When a neutral missing In atom (v_In) in orthorhombic HfMnInS₃ (space group Cmcm) (36-atom cell) is calculated with vdW-DF2 (remark: not the ground state), the average DOS within approximately ±0.4 eV of the Fermi level is 0.359 states/eV per atom, the DOS spin polarization near EF is -74.25 %, the total magnetic moment per cell is 24.86 μ_B and the largest atomic spin magnetic moment is 3.667 μ_B. When a Sc dopant on a Co site (Sc_Co) in tetragonal Co₂ZrSi₂ (space group I4/mmm) (1 in 10) is calculated with HSEsol, the average DOS within approximately ±0.4 eV of the Fermi level is 0.319 states/eV per atom. We ran M11-L on a neutral P interstitial in Hf4Bi2AsP (space group P-3m1) (32-atom cell) and found that its average DOS within approximately ±0.4 eV of the Fermi level is 0.375 states/eV per atom. We ran HISS on a neutral Ag-on-Sn antisite (next to 2 Ag and 5 Au) in Au7AgIn6Sn2 (space group Pmm2) (32-atom cell) and found that its average DOS within approximately ±0.4 eV of the Fermi level is 0.262 states/eV per atom. We ran PBEsol on a neutral Fe vacancy (site 1 of 4) in Fe15Si (space group Pm-3m) (32-atom cell) and found that its average DOS within approximately ±0.4 eV of the Fermi level is 0.916 states/eV per atom, its DOS spin polarization near EF is 13.20 %, its total magnetic moment per cell is 61.2 μ_B and its largest atomic spin magnetic moment is 2.355 μ_B. We ran r2SCAN on a neutral missing Cu atom (v_Cu) in cubic MgCu₆O₈ (space group Fm3̄m) (30-atom cell) and found that its average DOS within approximately ±0.4 eV of the Fermi level is 0.409 states/eV per atom. We ran r2SCAN on an In dopant on a Si site (In_Si) (4-fold site) in orthorhombic Ce₂Si₇ (space group Cmmm) (1 in 28) and found that its average DOS within approximately ±0.4 eV of the Fermi level is 0.991 states/eV per atom. We ran PBEsol on a neutral missing Mo atom (v_Mo) (next to 3 Co, 10 Mo and 1 Ti) in monoclinic TiMo₆Co (space group C2/m) (24-atom cell) (remark: doubtful: the average over energy may be far from the value at the Fermi level itself, and can even change the other way) and found that its average DOS within approximately ±0.4 eV of the Fermi level is 0.945 states/eV per atom. We ran LDA on tetragonal CaAu₄Ag₂ (space group I4/mmm) and found that its average DOS within approximately ±0.4 eV of the Fermi level is 0.334 states/eV per atom. We ran rVV10 on triclinic CoPtSe₄ (space group P1) and found that its average DOS within approximately ±0.4 eV of the Fermi level is 0.509 states/eV per atom. We ran HSE06 on a neutral native Pd interstitial (Pdᵢ) in monoclinic PtPd₃Te₈ (space group C2/m) (36-atom cell) and found that its average DOS within approximately ±0.4 eV of the Fermi level is 0.375 states/eV per atom. We ran optB88-vdW on ZrNi2Si2 (space group I4/mmm) and found that its average DOS within approximately ±0.4 eV of the Fermi level is 0.607 states/eV per atom.